Simulation summary

According to DFT-PBEsol, Pb5Si3 in R3m has a density of states within about 0.2 eV of the Fermi level of 0.171 states/eV per atom.
According to r2SCAN+rVV10, Ti3W4 in Fmmm (+1.6% uniaxial strain along [001]) has a density of states within about 0.2 eV of the Fermi level of 1.119 states/eV per atom.